First-principles data

Ni(001) on WO3(010) (monoclinic tungsten trioxide structure); r²SCAN+rVV10; film–substrate separation 1.40 Å
Ni(111) on Ga2O3(100) (β-gallia structure); r²SCAN+rVV10; film–substrate separation 2.15 Å
Pt (111) coating on HfO$_{2}$ (111) (baddeleyite structure); r²SCAN+rVV10; film–substrate separation 1.84 Å
Ir(001) on Ga2O3(100) (β-gallia structure); r²SCAN+rVV10; film–substrate separation 2.22 Å
Sb (0001) coating on CaO (001) (rock salt structure); r²SCAN+rVV10; film–substrate separation 3.23 Å
Pb (111) coating on PbWO$_{4}$ (101) (scheelite structure); r²SCAN+rVV10; film–substrate separation 2.87 Å
Os (0001) coating on Sc$_{2}$O$_{3}$ (110) (bixbyite structure); r²SCAN+rVV10; film–substrate separation 1.83 Å
NiAl (110) coating on ZrO2-ended BaZrO$_{3}$ (001) (cubic perovskite structure); r²SCAN+rVV10; film–substrate separation 2.20 Å